compound & symmetry & case & functional & remark & result \\
\hline
TiN(001)/a-HfO$_{2}$/TiN(001) stack with 5.2 extra O atoms per nm² & - & Ti atom (bonded to 5 O at 1.80 to 2.22 Å and 1 N at 2.29 Å; 3.4 Å from the defect's centre; 2.1 Å into the amorphous HfO2 from the electrode's outer plane) at Cl on N's site (in the electrode's outer plane) in a stack & r2SCAN ΔSCF & atoms' shifts narrowly missed their lab check; one small model of the interface; the stack has a lower, rebuilt form; includes a wider rearrangement of the stack; atoms move off their sites; a final state screened by an electron from the metal, up to 1 eV under the poorly screened one & Ti 2p binding energy shift with respect to the same atom without the defect 0.71 eV \\
rutile TiO2 & P42/mnm & Y on Ti's site, charge -1, atom: Ti with 6 O at 1.89 to 2.00 Å, 3.0 Å from the defect & r2SCAN ΔSCF & such values missed their lab check, which had only other elements & Ti 2p core-level shift relative to the perfect crystal -0.26 eV; initial-state contribution to the Ti 2p core-level shift relative to the perfect crystal -0.32 eV; final-state contribution to the Ti 2p core-level shift relative to the perfect crystal 0.06 eV \\
TiN(001)/m-ZrO$_{2}$(010)/TiN(001) stack with 5.5 extra O atoms per nm² & - & Ti atom (bonded to 3 O at 1.78 to 2.32 Å and 2 N at 1.94 to 2.05 Å; 1.7 Å from the defect's centre; 0.8 Å outside the electrode's outer plane) at a Ti vacancy (in the electrode's outer plane) in a stack & PBEsol ΔSCF on r2SCAN geometries & atoms' shifts narrowly missed their lab check; one small model of the interface; includes a wider rearrangement of the stack; atoms move off their sites & Ti 2p binding energy shift with respect to the same atom without the defect 0.43 eV; ΔE$_{B}$^initial(Ti 2p) vs. the same atom without the defect 0.08 eV; screening part of the defect-induced Ti 2p core-level shift (same atom, with vs. without the defect) 0.35 eV \\
orthorhombic Hf$_{0.5}$Zr$_{0.5}$O$_{2}$ capacitor with TiN(111) electrodes and an excess of 5.6 oxygen atoms per nm² & - & Ti atom (bonded to 1 O at 2.00 Å and 6 N at 2.12 to 2.23 Å; bonded to the added O; 2.5 Å into the electrode from the electrode's outer plane that the polarization points away from) at interstitial O (2.6 Å into the electrode from the electrode's outer plane that the polarization points towards) in a stack & r2SCAN ΔSCF & atoms' shifts narrowly missed their lab check; one small model of the interface; the oxide has a head-to-head domain wall & Ti 2p binding energy shift with respect to the same atom without the defect 0.36 eV \\